{"formula": "P63/mmc MnSb(10-11) on P4/nmm PbClF(001)", "xc": "r2SCAN+rVV10", "remark": "this method failed a lab check: work of separation", "work of separation [J m-2]": 0.628}
{"formula": "Im-3m Na(100) on Fm-3m NbN(100)", "xc": "r2SCAN+rVV10", "work of separation [J m-2]": 0.654, "d_min (film–substrate) [Å]": 2.43, "work function difference (film minus the substrate) [eV]": -0.563}